compound  space group  system  theory  remark  result
adsorbed MoI4 on Mo(110) with preadsorbed I at 5.3 atoms/nm²  -  periodic surface cell of 1.12 square nanometres  rev-vdW-DF2  an adsorbed state may be short-lived  length of the longest Mo-I bond within the adsorbed species 2.60 angstrom
amorphous SiO2 surface with 1.4 free OH/nm²  -  etch step (*O)2Si(OH)2 + H2O(g) + H2O(g) → (*O)Si(OH)3 + *OH + H2O(g) (H2O breaking the Si-O back bond, with a second H2O as the proton's relay; once the site has reacted with 1 H2O), surface Si with pre-reaction bonds to O of 1.61, 1.63, 1.63 and 1.64 Å, of which the 1.61 Å one breaks, lateral cell area 1.45 nm²  rev-vdW-DF2//r2SCAN+rVV10  r2SCAN+rVV10 missed its lab check on barriers; a higher saddle may lie on the way; one patch of a glass that a learned potential made; one site of one small amorphous model; the barrier may be largely the molecule's release from another site; the saddle may be that of another motion; the surface is metastable, as it has a lower form  E_act (adsorbed reactants → TS) 2.34 eV; transition-state energy relative to the separated reactants 0.22 eV; energy barrier for the back reaction from the adsorbed product complex 1.04 eV
α-Al2O3  R-3c  nearest-neighbor Cl_O–Ga_Al pair, charge +2, spin 1/2, about C1 symmetry, nucleus: Al with 5 O at 1.77 to 2.04 Å and 1 Cl at 2.27 Å, 2.01 Å from the atom with the most spin  PBEsol on HSE06 geometries  the isotropic part lacks core polarization  isotropic component of the aluminum-27 hyperfine interaction -8.41 MHz; ²⁷Al dipolar hyperfine coupling b (A∥ = a_iso + 2b) 0.54 MHz
wurtzite ZnO  -  Al_i, charge +3, defect conc. 1E20 cm-3, w/o free-carrier scattering  r2SCAN + T-matrix and Boltzmann transport  this method missed its lab check on dopants that give free carriers; the defect's scattering is probably a little low; rough, as an atom is too loosely held to be harmonic; its structure depends on the supercell's size  mode-averaged phonon-defect scattering rate at 1.5 THz with only the interatomic force constants (IFCs) perturbed 93 ns⁻¹; mode-averaged phonon-defect scattering rate at 2 THz with only the interatomic force constants (IFCs) perturbed 120 ns⁻¹; mode-averaged phonon-defect scattering rate at 3 THz with only the interatomic force constants (IFCs) perturbed 130 ns⁻¹; mode-averaged phonon-defect scattering rate at 4 THz with only the interatomic force constants (IFCs) perturbed 160 ns⁻¹
perovskite SrHfO3:Cd (1 Cd_Sr per 8 f.u.)  -  fully relaxed, space group P-4m2  r2SCAN+rVV10  not checked against measurements  Cd-site ECoN 4.1; maximum Cd displacement from the ideal position 0.00 angstrom; mean distance between hafnium and its coordinating neighbours 2.077 angstrom; length of the shortest bond to any hafnium atom 2.052 angstrom; Hf-site ECoN 6; maximum Hf displacement from the ideal position 0.02 angstrom
wurtzite AlN with Mg on 8.33% of the cation sites and Sn on 8.33% of the cation sites  -  stress-free, one quasi-random Al40Mg4Sn4N48 cell, uniform polarization reversal through the layered hexagonal structure  LDA  the same calculation in r2SCAN+rVV10 missed its lab check; real films switch at far lower fields  intrinsic coercive field from the maximum slope of the switching path, forward 24.7 MV/cm; intrinsic coercive field from the maximum slope of the switching path, backward 23.8 MV/cm
the reaction HfCp(NH)Cl* → HfCpCl* + NH* on Hf/N-terminated HfN(100)  -  -  harmonic transition-state theory on optB88-vdW//rev-vdW-DF2  the same calculation in rev-vdW-DF2 missed its lab check on barriers  log10 of the forward rate coefficient in s⁻¹ at 200 °C -8.7; log10 of the forward rate coefficient in s⁻¹ at 300 °C -4.8; log10 of the forward rate coefficient in s⁻¹ at 400 °C -2.1; log10(k_rev/s⁻¹) at 300 °C, per site at unit coverages 8.0
gas-phase reaction Mo(NH2)3Cl + NH3 → Mo(NH2)4 + HCl  -  -  PW6B95-D3(BJ)//ωB97X-D3(BJ)  the same calculation in ωB97M-V missed its lab check on transition metals' reaction enthalpies  enthalpy of reaction at 298 K 85.9 kJ mol⁻¹
In2O3 with an amorphous structure  -  In atom (with a share of the trapped electrons; neighbours O at 2.09, 2.09, 2.14 and 2.63 Å; nearest metal In at 2.88 Å; 2.19 Å from the defect) at an O vacancy (charge 0; the missing O was bonded to 4 In; nearest metals In at 1.7 Å, In at 2.2 Å, In at 2.3 Å, In at 2.6 Å and In at 3.8 Å)  LAK on r2SCAN geometries  such values missed their lab check, which had only other elements; a learned potential made the glass; it may ionize in a larger cell; includes a lasting rearrangement of the glass  ¹¹⁵In quadrupolar coupling constant C_Q 228 MHz; quadrupolar asymmetry parameter ηQ 0.65
bare Au(111)  -  ordered monolayer of the carboxylic acid C3H6O2 (R-COOH → RCOO* + ½ H2, R = ethyl), 4.58 molecules per nm², 1 per cell  r2SCAN+rVV10 on rev-vdW-DF2 geometries  this kind of calculation missed its lab check; such changes were mostly too negative; without the herringbone reconstruction  work function difference (coated minus uncoated) -0.76 eV
amorphous mixed oxide of indium, gallium and zinc in the atomic proportions 2:3:1  -  O atom (bonded to 2 In, 1 Ga and 1 Zn; 2.84 Å from the defect) at an O vacancy holding one H (charge +1; as H on metal; the missing O was bonded to 2 In, 1 Ga and 1 Zn; nearest metals Ga at 2.1 Å, In at 2.2 Å, Zn at 2.3 Å, In at 2.9 Å and Ga at 3.5 Å)  r2SCAN  such values missed their lab check; a learned potential made the glass  C_Q (e²qQ/h) of ¹⁷O 3.01 MHz; quadrupolar asymmetry parameter ηQ 0.66
monoclinic ZrO2  -  Au_Zr, N↑ − N↓ equivalent to 0 μB at q = -1 and 1 μB at q = -2  DD-r2SCAN  -  double acceptor level (−1/−2) above Ev 3.61 eV; double acceptor level (−1/−2) below Ec 2.40 eV
cubic Y2O3  -  nearest-neighbor F_O–N_O pair, charge +1, spin 1/2, about C1 symmetry, nucleus: F with 4 Y at 2.33 to 2.53 Å, part of the defect, 2.96 Å from the atom with the most spin  DD-PBE0 on HSE06 geometries  -  Fermi contact hyperfine constant for ¹⁹F -2.34 MHz; ¹⁹F axial hyperfine parameter (A∥ − a_iso)/2 3.04 MHz; N↑ − N↓ in the atom's Voronoi cell 0.000 electrons
gaseous HfOCl  -  name: chlorooxohafnium  binary-encounter-Bethe (BEB) theory on G0W0 levels//ωB97X-D3(BJ)  not checked against measurements  total electron-impact ionization cross section Q_ion(50 eV) 9.70 Å²; total electron-impact ionization cross section Q_ion(70 eV) 10.1 Å²; total electron-impact ionization cross section Q_ion(100 eV) 9.72 Å²; total electron-impact ionization cross section Q_ion(200 eV) 7.68 Å²; total electron-impact ionization cross section Q_ion(500 eV) 4.51 Å²; total electron-impact ionization cross section Q_ion(1000 eV) 2.73 Å²
amorphous gallium-zinc oxide (2:1 Ga:Zn)  -  Ga atom (bonded to 4 O; 3.87 Å from the defect) at an O vacancy holding one H (charge -1; as H on metal; the missing O was bonded to 3 Ga; nearest metals Ga at 1.7 Å, Ga at 1.8 Å, Ga at 2.2 Å, Zn at 2.9 Å and Ga at 3.1 Å)  r2SCAN  not checked against measurements; a learned potential made the glass; metals trap two of the electrons; without the cell's charged background, about 0.2 eV higher per unit of positive charge; with the core hole its sign may differ  initial-state ΔBE(Ga 1s) vs. the Ga mean in the defect-free film -0.09 eV; Ga 1s BE shift (initial state only, same atom, defective minus pristine) -0.14 eV
one Si adatom on H-terminated Ru(0001) with H in every fcc hollow  -  -  r2SCAN+rVV10  -  distance to the closest H atom at the energetically most favorable site 1.68 angstrom; adatom z coordinate at its ground-state site, with the clean surface's topmost atom at z = 0 0.91 angstrom; Bader charge at the most stable site 0.86 e; abs(ms) of the adatom from Hirshfeld partitioning, lowest-energy adsorption site 0.00 μB
amorphous mixed oxide of indium, gallium and zinc in the atomic proportions 1:1:2  -  In atom (with a share of the trapped electrons; neighbours O at 2.10, 2.20 and 2.21 Å; nearest metal In at 2.86 Å; 1.7 Å from the defect) at an O vacancy with one H 3.1 Å away (charge -1; as H on metal; the missing O was bonded to 1 In, 1 Ga and 2 Zn; the metals nearest to the vacant site are In at 1.7 Å, In at 2.1 Å, Zn at 2.2 Å, Ga at 2.7 Å and Zn at 3.2 Å)  r2SCAN  not checked against measurements; a learned potential made the glass; metals trap two of the electrons, and in HSE06 such forms are almost never as stable as charge +1; includes a lasting rearrangement of the glass; without the cell's charged background, about 0.2 eV higher per unit of positive charge; with the core hole its sign may differ  initial-state ΔBE(In 1s) vs. the In mean in the defect-free film 0.35 eV; In 1s BE shift (initial state only, same atom, defective minus pristine) 0.24 eV
HfO2  Pca21  N on O's site next to Ta on Hf's site, in its lowest form at each charge  HSE06  not checked against measurements  acceptor level (0/−1) above Ev 5.07 eV; pressure coefficient of ε(0/-1) − EV 20 meV/GPa; pressure coefficient of the (0/-1) transition level relative to the conduction band, as depth below the CBM -11 meV/GPa
wurtzite AlN  -  nearest-neighbor O_N–Si_Al pair, charge -1, spin 1/2, about Cs symmetry, nucleus: Al with 4 N at 1.88 to 1.90 Å, 3.26 Å from the atom with the most spin, mean of 2 alike  DD-PBE0 on HSE06 geometries  the isotropic part lacks core polarization  isotropic component of the aluminum-27 hyperfine interaction 24.3 MHz; ²⁷Al dipolar hyperfine coupling b (A∥ = a_iso + 2b) 1.70 MHz
gas-phase reaction HfCpCl3 + Si(OH)(NH2)3 → Hf(OSi(NH2)3)CpCl2 + HCl  -  second reactant: a molecular model of a silanol on nitride; surface modeled: silicon nitride  PW6B95-D3(BJ)//ωB97X-D3(BJ)  not checked against measurements; the new group bends back onto the metal, which a surface may not allow  enthalpy of reaction at 298 K -21.5 kJ mol⁻¹
β-Ga2O3  C2/m  nearest-neighbor Ca_Ga–Ga_i pair, charge +2, on the Ga site with 4 O at 1.84 to 1.87 Å and the Ga site with 6 O at 1.94 to 2.07 Å, atom: Ca with 7 O at 2.05 to 2.59 Å, part of the defect  HSE06 ΔSCF on r2SCAN geometries  such values missed their lab check, which had only other elements  Ca 2p BE shift referenced to the calcium-on-gallium defect with charge -1 1.62 eV
ZrB2  P6/mmm  Ca on Zr's site, rich limits set by the pure elements or spontaneous vacancies, ignoring other compounds  r2SCAN  not checked against measurements; may not be converged with the cell's size  dissolution energy of Ca from bulk Ca (Zr-rich) 2.56 eV; dissolution energy of Ca from bulk Ca (B-rich) -0.64 eV
the second transition state in the aqueous oxidation of the Si-Si bond of Si(SiH3)F2-SiH3 (a cluster model of silicon) by H2O2  -  6 further explicit waters, etchant at 1 mol/L, multistep oxidation; at this point: Si-O forms, Si-Si breaks, O-O breaks and 2 H transfers  ωB97M-V/SMD//B3LYP-D4  -  Wiberg bond index (WBI) for the Si-Si bond to the departing group 0.65; partial charge on the central Si from IAO population analysis 1.31 e; intrinsic atomic orbital (IAO) charge of the departing silicon 0.26 e
amorphous In-Ga oxide (In:Ga = 1:1)  -  In atom (neighbours O at 2.10, 2.11, 2.17, 2.18, 2.19 and 2.21 Å; nearest metal Ga at 3.12 Å; 2.53 Å from the defect) at interstitial H (charge +1; as a hydroxyl; nearest metals In at 2.5 Å, Ga at 2.7 Å, In at 2.7 Å, In at 2.8 Å and Ga at 2.9 Å)  r2SCAN  not checked against measurements; a learned potential made the glass; without the cell's charged background, about 0.2 eV higher per unit of positive charge; with the core hole its sign may differ  initial-state ΔBE(In 1s) vs. the In mean in the defect-free film -0.39 eV; In 1s BE shift (initial state only, same atom, defective minus pristine) 0.41 eV
(Na, B)-codoped w-ZnO with Na on 8.33% and B on 8.33% of cation sites  -  single-domain, fully relaxed Zn40Na4B4O48 supercell, one special quasi-random structure  PBEsol  the same calculation in r2SCAN+rVV10 missed its lab check  piezoelectric strain constant d33 14.4 pm/V; piezoelectric strain constant d31 -6.7 pm/V; piezoelectric strain constant d15 -12.7 pm/V; piezoelectric strain coefficient d33,f of a laterally clamped film, along c 7.65 pm/V
CdF2 (111)  -  reaction Cd* + F* + HBr(g) → CdBr* + HF(g) at a top Cd atom (originally bonded to 7 F), in-plane supercell area: 1.50 nm2  RPBE//r2SCAN+rVV10  not checked against measurements  ligand-uptake reaction energy -0.73 eV
H2O2 + Ge(GeH3)3(OGeH3) reaction yielding H2O + Ge(GeH3)2(OGeH3)2 in water  -  1 molar in pure water, molecules treated as undissociated, explicit solvent omitted  r2SCAN-D4/SMD//B3LYP-D4  checked against only a few measurements  change in Gibbs energy on reaction at 25 °C -359.0 kJ mol⁻¹
unsupported 5-cation-layer Hf0.5Zr0.5O2 (211) slab cleaved from the antipolar Pbca phase  -  indices defined for lattice constants 10.0, 5.2, 5.1 Å, hafnium and zirconium occupying alternate planes, double-sided adsorption with 3 HF per side in a 90 Å² cell  one-shot HSE06 on r2SCAN+rVV10 orbitals and geometries  not checked against measurements  surface energy σ (mean of both faces, relative to the crystal and free HF at 0 K) 0.2 J/m^2; E − E_ref (ref.: bulk monoclinic P21/c with isolated HF at 0 K) 115.1 meV per cation; energy of the uncleaved crystal above the bulk monoclinic phase (space group P21/c) 54.8 meV per cation; E_ads per HF on the clean slab (negative if exothermic) -1.836 eV
amorphous SiC:H with a hydrogen content of 42 at.% (simulation cell Si40C44H60)  -  reaction Si-H + CH3OH → Si-OCH3 + H2 of one molecule with one Si-H bond, a single 1.49 Å bond taken as typical, Si under attack has 1 Si–H and 3 Si–C bonds, leaving H is bonded to 1 Si  PBE0-D3(BJ) on r2SCAN+rVV10 geometries  not checked against measurements; the glass is a bond-switching model  energy of the molecular precursor state relative to the gas-phase molecule plus the empty glass 0.56 eV
F-substituted anatase TiO2 (I41/amd) ([F] = 9.1×10²⁰ cm⁻³, 1.56% of O sites)  -  periodic dopants in charge state q = 0, undoped lattice parameters from r2SCAN, w/o SOC  r2SCAN  the same calculation in HSE06 missed its lab check  Fermi energy measured from the top of the valence band 2.933 eV; optical effective mass of the conduction electrons 0.901 mₑ; bare free-carrier plasmon energy 1.18 eV
reaction AlH3(N(CH3)3)* → AlH2(N(CH3)3)* + H* on Rh(111) precovered with 2.5 Me-amd per nm²  -  1.57 nm² cell, Me-amd: N,N'-dimethylacetamidinate  harmonic transition-state theory on optB88-vdW//rev-vdW-DF2  the same calculation in rev-vdW-DF2 missed its lab check on clean surfaces' barriers; may be too fast, as any rise to the separated fragments isn't counted  log10(sr) at 300 °C, with sr the reactive sticking coefficient without blocking by the layer 0.0
Si30B8O72 glass (a borosilicate with cation ratio B:Si = 4:15)  -  reaction Si-O + H2 → Si-H + H-O of one molecule with one Si-O bond, lowest among the bonds of this kind examined  r2SCAN on r2SCAN+rVV10 geometries  the same calculation in r2SCAN+rVV10 missed its lab check on reaction energies; the glass is a bond-switching model  ΔE_rxn (vs. free molecule + empty glass, negative = favourable) 0.59 eV